crystal & space group & case & theory & remark & result \\
\hline
NbV$_{2}$In$_{3}$ & C2/m & - & HSE & - & formation enthalpy 0.09 eV/atom \\
TiMoS$_{4}$ & R3m & -1.6% axial strain in the [1-100] direction & GFN1-xTB (tight binding) & doubtful: it relaxed to a cell whose proportions differ from the given one's by over 8% & ΔE vs. the undeformed cell 1.679 meV atom⁻¹; uniaxial stress (tension positive) -2.007 GPa \\
K$_{2}$LiIrCl$_{6}$ & I4/m & - & r²SCAN & - & Debye characteristic temperature from elastic data 203.4 K \\
Tl$_{4}$H$_{3}$F & I4/mmm & - & GGA-PBEsol & - & cell volume per atom 18.6 Å³ per atom \\
BaWO$_{3}$ & Pm-3m & - & r2SCAN-L & - & cell volume per atom 13.4 Å³ per atom \\
ZnCdSSe & Cm & +0.5% biaxial strain in the (001) plane & GGA-PBEsol & - & wavenumber of the lowest-lying optical phonon at the Brillouin zone centre (negative if imaginary) 40.90 cm^-1 \\
Ti3Cu & Fm-3m & on the lattice of Ti3Ir & LAK & - & spin polarization near the Fermi level -20.22 %; largest local spin magnetic moment μ$_{spin}$ 1.525 μ_B \\
Si$_{5}$C & Imm2 & - & revTPSS & - & N(E) within ~0.4 eV of E$_{F}$ 0.081 states/eV per atom \\